Computed values

thermal Ru ALD on Ru(0001) with [Ru(tmm)(p-cymene)] as precursor and O<sub>2</sub> as co-reactant, doses: 10 Pa for 2 s then 100 Pa for 10 s, with 5 s purges, cymene: p-cymene, tmm: trimethylenemethane by a mean-field microkinetic model on rev-vdW-DF2 (worse than guessing on published processes) (remark: this model missed its lab check; the model has no sink for the precursor's carbon, so any that stays limits growth; no growth of Ru, with solid RuO2 favoured; that may be false, as this functional puts deposition too far uphill) -> net growth per cycle of ruthenium at a deposition temperature of 100 °C 0.00 atoms/nm², net growth per cycle of ruthenium at a deposition temperature of 200 °C 0.00 atoms/nm²
thermal ALD of RuSi on Ru/Si-terminated CsCl-type RuSi(110) from Ru(dmbd)(CO)3, then SiHCl3, then H2, doses: 10 Pa for 2 s then 100 Pa for 10 s then 100 Pa for 10 s, with 5 s purges, dmbd: 2,3-dimethylbutadiene by a mean-field microkinetic model on rev-vdW-DF2 (worse than guessing on published processes) (remark: this model missed its lab check; growth from the precursor alone may be false; the model has no sink for the precursor's carbon, so any that stays limits growth; some by-products' volatility is assumed; no growth of RuSi, with solid C favoured; that may be false, as this functional puts deposition too far uphill) -> net growth per cycle of ruthenium at a deposition temperature of 200 °C 0.00 atoms/nm², net growth per cycle of silicon at a deposition temperature of 200 °C 0.00 atoms/nm²